First-principles data

We ran r2SCAN on an oxygen dopant on a fluorine site (site 1 of 3) in monoclinic CaPdF5 (C2/c) (dopant: O, 5%) (remark: doubtful: a missing or small moment may come from starting with too little spin, or none) and found that its net spin moment of the cell is 1 μB and its largest spin moment on one atom is 0.659 μB.
We ran r2SCAN on tetragonal Li3PSe4 (I-42m) and found that its formation energy is -0.91 eV/atom.
When a freestanding sheet of rhombohedral Sb2S2Te (R3m) (2-layer stack) is calculated with r2SCAN, the computed band gap is 0.39 eV.
When a neutral Sn interstitial in ZrTaSn2S8 (P2/m) (24-atom cell) is calculated with r2SCAN+D3(BJ), the largest shift of a host atom is 2.964 Å.
We ran BEEF-vdW on a platinum dopant on a copper site (next to 7 Cu, 4 Ga and 1 Ge) in orthorhombic Cu4GaGe (Imma) (dopant: Pt, 12.5%) and found that its density of states within about 0.4 eV of the Fermi level is 0.274 states/eV per atom.
When tetragonal La3ScZn4 (P4/mmm) is calculated with PBEsol, the elastic constant C33 is 77.18 GPa, the elastic constant C44 is 34.85 GPa, the Poisson's ratio (Hill average) is 0.324, the longitudinal speed of sound in a polycrystal is 3.670 km/s, the transverse speed of sound in a polycrystal is 1.874 km/s and the elastic Debye temperature is 219.6 K.
When In substituting for Al in Ta3Al2C (P4132) (1 in 8) is calculated with r2SCAN, the substitution energy is 1.06 eV.
When TiRuP (P-62m) is calculated with r2SCAN, the formation energy is -1.11 eV/atom.
When tetragonal SrNi2Si2N (I4/mmm) is calculated with r2SCAN, the volume is 14.4 Å³/atom.
We ran r2SCAN+D4 on tetragonal Mg2Cd3Te5 (I-4m2) and found that its volume is 34.2 Å³/atom.
When tetragonal Pt4Ni (I4/m) is calculated with PBEsol+DMFT, the largest lasting moment of a d shell in the paramagnet is 0.392 μB and the largest instantaneous moment of a d shell is 1.050 μB.
We ran r2SCAN on the (100) tetragonal Hf3Si2 surface (P4/mbm) (7.0 Å thick film) and found that its computed band gap is 0.00 eV.